Computed values

Task: estimate the hybrid DFT (HSE06) result for Co₃CeNa₂F₁₂ (No. 166).
Answer: computed band gap 2.56 eV

Task: estimate the DFT (r2SCAN) result for Rh₃Mg₂Ge₂ (No. 160).
Answer: computed band gap 0.00 eV

Task: estimate the hybrid DFT (HSE06) result for LiK₃SiO₄ (No. 14).
Answer: computed band gap 5.53 eV

Task: estimate the hybrid DFT (HSE06) result for SnIn₂Cu₂ (No. 15).
Answer: computed band gap 0.00 eV